- dissociation of cyclo[C(CH<sub>3</sub>)(SiCl<sub>2</sub>)CHCHCHCH]* into cyclo[C(CH<sub>3</sub>)(SiCl)CHCHCHCH]* and Cl* on Sc/Si-terminated ScSi(010) (c < a < b setting): harmonic transition-state theory on rev-vdW-DF2 (remark: this method missed its lab check on barriers) log10 of the forward rate constant in s⁻¹ (200 °C) 10.2, log10 of the forward rate constant in s⁻¹ (300 °C) 10.8, log10 of the forward rate constant in s⁻¹ (400 °C) 11.2
- gas-phase reaction [Ag(iPr-fmd)]2 → 2 Ag(iPr-fmd), iPr-fmd: N,N'-diisopropylformamidinato: a collision-limit estimate on PBE0-D3(BJ) (remark: not checked against measurements) log10 of an upper bound on the high-pressure rate constant in s⁻¹ (200 °C) -18.1, log10 of an upper bound on the high-pressure rate constant in s⁻¹ (300 °C) -11.3, log10 of an upper bound on the high-pressure rate constant in s⁻¹ (400 °C) -6.6
- Ta(NMe2)5 adsorbed on Si(100)-(2×1), with one H on each dimer atom, molecularly adsorbed at 0.85 per nm²: HSE06-D3//r2SCAN+rVV10 (remark: not checked against measurements) adsorption energy (negative if bound) -0.95 eV
- amorphous Al2O3 with 7.2 OH per nm², reaction MoO2Br2 → MoO2Br* + Br* at a full inhibitor layer of acetylacetone (enol) (bound by Hacac + OH* → C5H7O2* + H2O; 3.6 per nm²), less one molecule per cell,, 1.11 nm² cell: optB88-vdW//r2SCAN+rVV10 (remark: not checked against measurements; from a constrained structure, not a true saddle; one patch of a glass that a learned potential made; the slab has a lower form) transition-state energy (relative to the separated reactants) 0.00 eV, activation barrier (from the adsorbed state) 1.07 eV, shift of the transition-state energy by the inhibitor (inhibited less uninhibited surface, each at its best site) 0.35 eV
- AlH(NiPr<sub>2</sub>) + H⁻ channel of DEA to gaseous AlH<sub>2</sub>(NiPr<sub>2</sub>): B2GP-PLYP-D3(BJ)//ωB97X-D3(BJ) (remark: not checked against measurements) thermochemical threshold energy at 0 K 3.05 eV
- the Sc adatom on Al/Sc-terminated C15 Al2Sc(110), ideal cut, lowest-energy termination: PBEsol + transition-state theory with an assumed prefactor (remark: the same calculation in r2SCAN missed its lab check on pure metals' adatoms; its lowest form is Sc on Al's site plus Al adatom; no saddle was resolved above the path's highest minimum; the saddle point is unconfirmed; uses lower magnetic states in which it wasn't relaxed; this ideal face wouldn't be stable in equilibrium) log10 of the defect's own diffusion coefficient in cm²/s at 300 °C (along [-110]) -17.4, log10 of the surface mass-transport diffusivity δD in cm³/s at 100 °C (along [-110], stoichiometric crystal) -42.4, log10 of the surface mass-transport diffusivity δD in cm³/s at 300 °C (along [-110], stoichiometric crystal) -30.7, log10 of the surface mass-transport diffusivity δD in cm³/s at 400 °C (along [-110], stoichiometric crystal) -27.5
- gaseous CS2⁺, doublet, cation of: carbon disulfide: ωB97X-D3(BJ) zero-point energy 0.160 eV
- gas-phase ion-pair formation e⁻ + SiMe2(NH2) → SiMe(NH2)⁺ + CH3⁻ + e⁻: CCSD(T)//ωB97X-D3(BJ) (remark: not checked against measurements) thermochemical threshold energy at 0 K 9.95 eV
- CH3CH(CH)NC(CH3)NCH(CH3)CH3 adsorbed on Al/Co-terminated CoAl(110): rev-vdW-DF2 (remark: this method missed its lab check; the program warned about an electronic state) formation energy (against CH4(g), NH3(g) and H2(g)) 5.70 eV
- bare Pd(111), surface Pd atom (bonded to 12 Pd; 2.2 Å below the surface's top heavy atom; one of 16 alike): RPBE ΔSCF on r2SCAN+rVV10 geometries core-level Pd 3d5/2 binding energy (from the Fermi level, calibrated to one measured line) 335.02 eV, core-level Pd 3d5/2 binding-energy shift (relative to the substrate's own line) -0.06 eV
- the reaction CH3C* → CH3* + C* on Ni/Si-terminated NiSi(111): r2SCAN+rVV10//rev-vdW-DF2 (remark: the same calculation in rev-vdW-DF2 missed its lab check) activation barrier from the adsorbed reactant 2.26 eV
- the reaction Zn(C2H5)2* → Zn(C2H5)* + C2H5* on Ru(0001): harmonic transition-state theory on rev-vdW-DF2 (remark: this method missed its lab check on barriers; it probably has a faster way to split; no saddle was found on the path; a reactant or product has no intact minimum) log10 of the backward rate constant in s⁻¹ (300 °C, per site at unit coverages) 3.0